First-principles data

DFT-r2SCAN run on Ru6NiCu2Al5 intermetallic (space group P4mm), point defect Fe_{Ru} (site 3 of 6), 8.33% Fe doping finished: degree of spin polarisation around EF = -22.30 %, maximum spin magnetic moment on a single atom = 2.413 μB